DFT results

With ωB97M-V/SMD//B3LYP-D4 with no outer waters and a literature proton hydration energy, we obtain for H⁺ dissociation from C₄H₁₄N₃⁺ (the conjugate acid of C₄H₁₃N₃) in aqueous medium (ligand, in any protonation state: diethylenetriamine) (remark: this method missed its lab check; the method's mean absolute error on like measurements is 3.0 log units) a pKa at 25 °C of 9.9 and a standard Gibbs energy of reaction at 25 °C of 56.3 kJ/mol.
With DLPNO-CCSD(T)/CBS//B3LYP-D4 plus ωB97M-V/SMD solvation with no outer waters and a literature proton hydration energy, we obtain for H⁺ release from aqueous [VOF₂(H₂O)₃]⁺ to form dissolved [VOF₂(OH)(H₂O)₂] (remark: the same calculation in ωB97M-V/SMD missed its lab check; the method's mean absolute error on like measurements is 4.4 log units) a pKa at 25 °C of -9.0.
With r2SCAN-D4/SMD//B3LYP-D4 with 12 explicit outer waters, we obtain for the acid dissociation [WO₂F₃(H₂O)]⁻ ⇌ [WO₂F₃(OH)]²⁻ + H⁺ in aqueous solution (remark: the same calculation in ωB97M-V/SMD missed its lab check; the method's mean absolute error on like measurements is 2.6 log units) a pKa at 25 °C of 4.2.
Calculations on the aqueous equilibrium [Zn(C2H7NO)(H2O)4]²⁺ ⇌ [Zn(C2H7NO)(OH)(H2O)]⁺ + 2 H2O + H⁺ (ligand, in any protonation state: ethanolamine) with LC-ωPBE-D3(BJ)/SMD//B3LYP-D4 with no outer waters and a literature proton hydration energy (remark: the same calculation in ωB97M-V/SMD missed its lab check; the method's mean absolute error on like measurements is 4.1 log units) yield a pKa at 25 °C of 8.1.